Computed values

SCAN run on (112̄0)-oriented trigonal ordered Sn₀.₂₅Si₀.₇₅ surface (space group P3m1, No. 156), 4.1 Å thick hydrogen-passivated film finished: electron affinity (EA) = 2.8 eV
PET-MAD-S 1.6 (machine-learned potential) run on TaVNb4N6 (space group P-62m) finished: mean atomic volume = 11 A^3/atom